r2SCAN run on cubic TaVFe4 (F-43m) finished: states at the Fermi level = 0.89 per eV per atom